Calculated properties

With PBEsol ΔSCF on HSE06 geometries, we obtain for an O atom (bonded to 1 H at 0.98 Å and 2 Al at 1.80 to 1.81 Å; bonded to the added H; 0.5 Å into the amorphous SiO2 from the interface) at interstitial H (charge +1; 1.5 Å into the amorphous SiO2 from the interface) in a stack of a-Al2O3-coated a-SiO2 (remark: atoms' shifts narrowly missed their lab check; one small model of the interface; includes a wider rearrangement of the stack) a core-level O 1s binding-energy shift (relative to the same atom without the defect) of 1.75 eV and a final-state (screening) part of the O 1s shift (relative to the same atom without the defect) of 0.53 eV.
With harmonic transition-state theory on RPBE//rev-vdW-DF2, we obtain for the step in which adsorbed RuCl2(CO)3 and adsorbed Zn react to give adsorbed RuCl(CO)3 and adsorbed ZnCl on Ru(0001) (remark: a ligand is bound by another atom than usual; only an estimate, as no saddle converged) a log10 of the backward rate constant in s⁻¹ (300 °C, per site at unit coverages) of 4.9.
With r2SCAN with semicore states, we obtain for an In atom (bonded to 6 O at 2.13 to 2.22 Å) in amorphous indium gallium zinc oxide with an atomic ratio of In:Ga:Zn = 3:1:1 (defect-free quenched configuration #7) (remark: such values missed their lab check, which had only other elements; a learned potential made the glass) a quadrupole coupling C_Q of ¹¹⁵In of -66 MHz.
Calculations on GaSb in F-43m, No. 216 (uniaxial tension along [111] superimposed on a constant hydrostatic tensile stress of 2 GPa, other stress components relaxed, stress and strain relative to the hydrostatic state) with DFT (PBEsol) yield a true tensile stress (at 1% tensile strain) of 0.84 GPa, a true tensile stress (at 2.5% tensile strain) of 2.06 GPa, a true tensile stress (at 5% tensile strain) of 3.86 GPa, a true tensile stress (at 7.5% tensile strain) of 5.37 GPa, a true tensile stress (at 10% tensile strain) of 6.56 GPa and a true tensile stress (at 12.5% tensile strain) of 7.30 GPa.
Calculations on SiCl4* dissociating to SiCl3* + Cl* on Co/Si-terminated CoSi(100) at 2.6 acac/nm² (1.56 nm² cell, acac: acetylacetonate) with RPBE//rev-vdW-DF2 (remark: the reactant is unbound in this method, so this means little) yield an activation barrier from the adsorbed reactant of 2.09 eV.
Calculations on P on Te's site in Mg3CdTe4 in P-43m (an ordered alloy) with r2SCAN+rVV10 yield a Bader charge of the P atom (defect charge +1) of -1.46 e and a Bader charge of the P atom (defect charge -1) of -1.88 e.
With LAK on r2SCAN geometries, we obtain for an O atom (bonded to 1 In and 2 Ga; 2.50 Å from the defect) at an O vacancy holding one H (charge +1; as H on metal; the missing O was bonded to 1 In, 1 Ga and 1 Zn; nearest metals Ga at 1.8 Å, Zn at 1.9 Å, In at 2.3 Å, Ga at 3.2 Å and Ga at 3.5 Å) in amorphous indium gallium zinc oxide with an atomic ratio of In:Ga:Zn = 3:2:1 (remark: such values missed their lab check; a learned potential made the glass) a quadrupole coupling C_Q of ¹⁷O of 5.22 MHz.
Calculations on interstitial N in cubic Sc2O3 with DD-RSH-CAM (remark: a lower state may be missing; the host's gap may be too wide; this method missed its lab check) yield a transition level above valence band (+3/+2) of 1.62 eV, a transition level below conduction band (+3/+2) of 5.66 eV, a transition level above valence band (+2/0) of 3.02 eV, a transition level below conduction band (+2/0) of 4.26 eV, a transition level above valence band (0/-1) of 3.88 eV and a transition level below conduction band (0/-1) of 3.39 eV.
With r2SCAN on HSE06 geometries, we obtain for Ca on Al's site next to Si on Al's site in alpha-Al2O3 in R-3c (charge +2, spin 1, about C1 symmetry, nucleus: Al with 6 O at 1.80 to 2.20 Å, 2.2 Å from the atom with the most spin) a quadrupole coupling eQVzz/h of ²⁷Al of -6.71 MHz and a net spin on the atom (in its Voronoi cell) of -0.005 electrons.
Calculations on the gas-phase dissociation SiF2(NHtBu) → SiF2 + NHtBu with CCSD(T)//ωB97X-D3(BJ) (remark: not checked against measurements) yield a bond dissociation energy at 0 K of 2.33 eV.
Calculations on Rh(211) surface under thermal ALD of Rh with [RhCl(PF3)2]2 and N2H4 supplied in turn (doses: 10 Pa for 2 s then 100 Pa for 10 s, with 5 s purges) with a mean-field microkinetic model on r2SCAN+rVV10//rev-vdW-DF2 (worse than guessing on published processes) (remark: this model missed its lab check; every site acts as a step edge in the model; the slab's lower magnetic state isn't used; unlimited, CVD-like growth from an endless supply of gas, with solid Rh2P favoured) yield a net Rh growth per cycle (400 °C) of 1.8 atoms/nm².
With HSE06 on r2SCAN+rVV10 geometries, we obtain for antipolar orthorhombic (Pbca) HfO2 with Gd on 6.25% of the cation sites and compensating vacancies on 1.56% of the O sites (clamped to the polar phase's (001) plane at -3% biaxial strain, in its own lowest orientation, one quasi-random Hf30Gd2O63 cell) (remark: not checked against measurements; 4f levels left out) a computed band gap (counting any defect levels) of 5.51 eV.